HSE run on tetragonal Ag5PO4Se (space group P4/nmm) finished: theoretical smallest direct gap = 1.740 eV
DFT-LDA run on Cs2KCrF6 (space group Fm-3m) finished: theoretical band gap = 2.05 eV
r²SCAN run on tetragonal MnFe2Co (space group I4/mmm) finished: net spin moment = 2.55 μ_B/atom
GGA-PBEsol run on DyCuNiGe2 (space group I-4m2) (remark: doubtful) finished: D(E) averaged from about 0.2 eV below to about 0.2 eV above E_F = 1.863 states/eV per atom
PET-OMAD-S (machine-learned potential) run on Zr3NbSi2 (space group Cmcm) finished: compression modulus = 123 GPa
GGA-PBEsol run on Co3PdNi4 (space group C2/m), -2% biaxial strain in the (100) plane finished: longest Pd–neighbour distance in the first coordination sphere = 2.554 Å, strain along the (100) plane normal = 2.213 %
rVV10 run on triclinic HfTiTa2Se2Te6 (space group P1) finished: ΔH_f = -0.57 eV atom⁻¹
TASK run on shcherbinaite (V2O5) finished: conduction-band effective mass = 2.82 m0